Calculated properties

r2SCAN + a Boltzmann size-effect model gives CaIn₄Ni [Cmcm] ((011)-oriented single crystal, current direction [100], completely diffuse boundary scattering at the surfaces) (remark: not checked against measurements; its bulk resistivity comes from a calculation that missed its lab check) a film resistivity ρ at t = 5 nm, T = 295 K of 22.2 μΩ·cm, a film resistivity ρ at t = 10 nm, T = 295 K of 16.0 μΩ·cm and a film resistivity ρ at t = 20 nm, T = 295 K of 12.7 μΩ·cm. r2SCAN + a Boltzmann size-effect model predicts that Au₃Hf [Pmmn] ((110) surface on top, [001] current flow, single-crystal, purely diffuse surfaces, a the shorter of the a and b axes) (remark: not checked against measurements; its bulk resistivity comes from a calculation that missed its lab check) has a film resistivity ρ at t = 5 nm, T = 295 K of 54.9 μΩ·cm, a film resistivity ρ at t = 10 nm, T = 295 K of 44.6 μΩ·cm and a film resistivity ρ at t = 20 nm, T = 295 K of 39.3 μΩ·cm.